DFT results

Within r²SCAN, a N substitutional on Se next to a Se vacancy defect in zinc selenide (charge +1) (remark: such values missed their lab check, which had only other elements) is found to have an initial-state Zn 2p binding-energy shift from the perfect crystal (one atom 4.9 Å from the defect's centre) of 0.90 eV, an initial-state Se 3d binding-energy shift from the perfect crystal (mean over 4 atoms 5.2 Å from the defect's centre) of 0.08 eV, an initial-state Se 3d binding-energy shift from the perfect crystal (mean over 2 atoms 5.3 Å from the defect's centre) of 0.51 eV, an initial-state Se 3d binding-energy shift from the perfect crystal (mean over 2 atoms 5.4 Å from the defect's centre) of 0.51 eV, an initial-state Se 3d binding-energy shift from the perfect crystal (one atom 5.9 Å from the defect's centre) of 0.06 eV and an initial-state Se 3d binding-energy shift from the perfect crystal (one atom 6.1 Å from the defect's centre) of 0.52 eV.
Within r²SCAN, a S vacancy defect in zinc blende ZnS in #216 (charge 0) (remark: such values missed their lab check, which had only other elements) is found to have an initial-state Zn 2p binding-energy shift from the perfect crystal (mean over 3 atoms 1.8 Å from the defect's centre) of 0.16 eV, an initial-state Zn 2p binding-energy shift from the perfect crystal (one atom 2.7 Å from the defect's centre) of 0.64 eV, an initial-state S 2p binding-energy shift from the perfect crystal (mean over 6 atoms 3.6 Å from the defect's centre) of -0.03 eV, an initial-state S 2p binding-energy shift from the perfect crystal (mean over 3 atoms 3.8 Å from the defect's centre, the lower in value of 2 sorts there) of -0.11 eV and an initial-state S 2p binding-energy shift from the perfect crystal (mean over 3 atoms 3.8 Å from the defect's centre, the higher in value of 2 sorts there) of 0.22 eV.